Calculated properties

Within RPA@r2SCAN, LiVPtZn (space group F-43m) is found to have an enthalpy of formation of -0.41 eV atom⁻¹.

Within hybrid DFT (HSE06), CdPdSr2 (space group P4/mmm, No. 123) is found to have an enthalpy of formation of -0.47 eV atom⁻¹.

Within MACE-MPA-0 (machine-learned potential), Zn5Hg3S6Te2 (space group P3m1, No. 156) is found to have an enthalpy of formation of -0.44 eV atom⁻¹.

Sn5Ti3 (space group Pmmm, No. 47) was studied in PET-OMat-S (machine-learned potential), where its enthalpy of formation equals -0.10 eV atom⁻¹.

Within PET-OMat-S (machine-learned potential), Nb7V (space group P4/mmm, No. 123) is found to have an enthalpy of formation of 0.03 eV atom⁻¹.

MgSnN2 (space group R-3m) was studied in DFT (LDA) (remark: doubtful: it includes the strain energy of another functional's geometry), where its enthalpy of formation equals -0.60 eV atom⁻¹.

In2NiYb (space group Cmcm, No. 63) was studied in hybrid DFT (HSE06) (remark: doubtful: it includes the strain energy of another functional's geometry), where its enthalpy of formation equals -0.42 eV atom⁻¹.

Within BEEF-vdW, Al3GaIn3P7 (space group R3m, No. 160) (remark: doubtful: it includes the strain energy of another functional's geometry) is found to have an enthalpy of formation of -0.40 eV atom⁻¹.